When MgAl2NbO6 (R32) is calculated with DFT (r2SCAN), the density is 4.740 g/cm³, the mean distance to the nearest neighbour is 1.898 Å, the lattice constant a is 5.072 Å, the lattice constant c is 12.60 Å and the mean distance from the Nb site to its 3 nearest neighbours is 1.963 Å.
We ran DFT-PBE on Pt2Fe3 (Immm) and found that its density is 13.58 g/cm³, its mean distance to the nearest neighbour is 2.655 Å, its lattice constant a is 2.707 Å, its lattice constant b is 3.698 Å, its lattice constant c is 13.62 Å and its mean distance from the Pt site to its 8 nearest neighbours is 2.668 Å.
We ran DFT-PBE on Na$_2$ClF (P4/mmm, No. 123) and found that its density is 2.226 g/cm³, its mean distance to the nearest neighbour is 2.642 Å, its lattice constant a is 3.765 Å, its lattice constant c is 5.284 Å and its mean distance from the Na site to its 6 nearest neighbours is 2.656 Å.
We ran DFT (r2SCAN) on ScNiAs (F-43m, No. 216) and found that its density is 6.082 g/cm³, its mean distance to the nearest neighbour is 2.511 Å, its lattice constant a is 5.799 Å and its mean distance from the As site to its 4 nearest neighbours is 2.511 Å.
When TiSiO$_4$ (F-43m, No. 216) (biaxially strained by -0.75% in the (001) plane) is calculated with DFT-PBE, the density is 1.857 g/cm³, the mean distance to the nearest neighbour is 1.660 Å, the shortest distance from Ti to its first shell of neighbours is 1.808 Å, the longest distance from Ti to its first shell of neighbours is 1.808 Å and the strain normal to the (001) plane is 1.114 %.
We ran DFT-PBEsol on Hg₄SSeTe₂ (Amm2) and found that its density is 7.866 g/cm³, its mean distance to the nearest neighbour is 2.650 Å, its lattice constant a is 8.864 Å, its lattice constant b is 8.891 Å, its lattice constant c is 12.52 Å and its mean distance from the Hg site to its 4 nearest neighbours is 2.721 Å.
When Mo$_2$PSe$_2$ (R-3m, No. 166) is calculated with PBE+D3(BJ), the density is 6.963 g/cm³, the mean distance to the nearest neighbour is 2.484 Å, the lattice constant a is 3.628 Å and the mean distance from the Se site to its 3 nearest neighbours is 2.653 Å.
When Li$_2$S$_3$ (Cmc2$_1$, No. 36) is calculated with DFT (r2SCAN), the density is 1.935 g/cm³, the mean distance to the nearest neighbour is 2.251 Å, the lattice constant a is 6.602 Å, the lattice constant c is 7.264 Å and the mean distance from the Li site to its first shell of neighbours is 2.848 Å.